Computed values

Calculations on Hf3Al (space group Pm-3n) with AM05 yield a Poisson's ratio (Hill average) of 0.278, a longitudinal speed of sound in a polycrystal of 4.117 km/s, a transverse speed of sound in a polycrystal of 2.282 km/s and an elastic Debye temperature of 279.1 K. With DFT (PBEsol), we obtain for AsMgPSi (space group C2) (C2 order) a mean electron mass of 0.36 electron masses.